rhombohedral GeS (germanium(II) sulfide) [R3m] by PBEsol => incompressibility 52 GPa [measured: GeS (alpha-SnS type, Pnma): bulk modulus 40.7 GPa]
Sr2NH [R-3m], +2.4% uniaxial strain along [11-20] by PBEsol => incompressibility 42 GPa